Task: estimate the hybrid DFT (HSE06) result for a (001) thin film of Ti<sub>2</sub>MoGe<sub>2</sub>Si<sub>4</sub> (approximately 13 Å thick, indexed in the ordered unit cell, with Pt on the outermost Si sites).
Answer: calculated band gap 0.0 eV